Calculated properties

We ran DFT (PBEsol) on SrAl2SnO6 (P4/mmm) and found that its E_f is -2.4 eV per atom. When GeSb2Se2Te2 (I-4m2) is calculated with WC, the E_f is 0.0 eV per atom. When Zn2Sn2S3Se (Pm) is calculated with DFT (PBEsol), the E_f is -0.5 eV per atom. When Cu3PS3 (R3c) is calculated with AM05 (remark: doubtful: it includes the strain energy of another functional's geometry), the E_f is -0.1 eV per atom. We ran WC on PdCu3As2 (P-4m2) and found that its E_f is 0.0 eV per atom. When Zr2O3Te (Pmm2) is calculated with SevenNet-0+D3(BJ) (machine-learned potential), the E_f is -2.5 eV per atom. We ran SevenNet-0 (machine-learned potential) on ordered Ba0.75Sr0.25Zr0.5Hf0.5O3 (I4mm) and found that its E_f is -3.3 eV per atom. When CoPdGe (P-62m) is calculated with SevenNet-l3i5 (machine-learned potential), the E_f is -0.3 eV per atom.